Calculated properties

Task: estimate the PBEsol result for the gallium lutetium oxide GaLu3O6 (#146) (remark: doubtful).
Answer: formation energy per atom -3.29 eV per atom

Task: estimate the MACE-MPA-0 (machine-learned potential) result for V3ReS4Se4 (P-6m2) (remark: doubtful: it includes the strain energy of another functional's geometry).
Answer: formation energy per atom -0.60 eV per atom